{"compound": "β-Ga2O3", "space_group": "C2/m", "system": "As on Ga's site, charge 0, on the Ga site with 6 O at 1.94 to 2.07 Å, atom: O with 3 Ga at 1.84 to 1.97 Å and 1 As at 2.38 Å, 2.4 Å from the defect", "method": "r2SCAN ΔSCF", "remark": "such values missed their lab check", "O 1s XPS chemical shift vs. the equivalent site in the defect-free crystal [eV]": -0.53, "O 1s core-level binding energy shift relative to the average over O sites in the perfect crystal [eV]": -0.43, "initial-state term of ΔEB(O 1s) (defective minus perfect crystal, same site) [eV]": -0.42, "final-state relaxation contribution to the O 1s BE shift from the perfect-lattice value at the same site [eV]": -0.11}